crystal	case	theory	remark	result
Sn on Ni's site in amorphous Ni50Zr50	mean over sites	RPBE on r2SCAN geometries	not checked against measurements; a learned potential made the glass; some hops differ from the host atom's; only 2 sites gave a value; sites were chosen for an easy hop of the host's atom	binding energy to a neighboring Ni vacancy (positive = attractive) 0.37 eV
P on Ni's site in amorphous Ni50Zr50	mean over sites	RPBE on r2SCAN geometries	not checked against measurements; a learned potential made the glass; only 2 sites gave a value; sites were chosen for an easy hop of the host's atom	binding energy to a neighboring Ni vacancy (positive = attractive) 0.17 eV; vacancy-mediated migration barrier into an adjacent Ni vacancy 1.10 eV
Mg on Ni's site in amorphous Ni50Zr50	mean over sites	RPBE on r2SCAN geometries	not checked against measurements; a learned potential made the glass; only 1 site gave a value; sites were chosen for an easy hop of the host's atom	binding energy to a neighboring Ni vacancy (positive = attractive) 0.19 eV; vacancy-mediated migration barrier into an adjacent Ni vacancy 0.24 eV
Be on Ni's site in amorphous Ni60Nb40	mean over sites	RPBE on r2SCAN geometries	not checked against measurements; a learned potential made the glass; some hops differ from the host atom's; only 2 sites gave a value; sites were chosen for an easy hop of the host's atom	binding energy to a neighboring Ni vacancy (positive = attractive) -0.18 eV